Mn$_2$Hf$_3$Si$_4$ (space group C2/m, No. 12) was studied in r²SCAN, where its mean Mn-site bond distance (CN = 4) equals 2.270 angstrom.